DFT results

Cu(100) slab, initially bare, with Cl surface coverage of 3.9 atoms per square nanometre, reaction 1/2 Cl2(g) → Cl(surface), 1.01 nm^2 surface supercell / RPBE//r²SCAN+rVV10 (remark: r2SCAN+rVV10 missed its lab check) / mean reaction energy between zero coverage and this coverage -1.66 eV / ΔEr averaged over the coverage interval starting at 1.0 nm⁻² and ending at this coverage -1.67 eV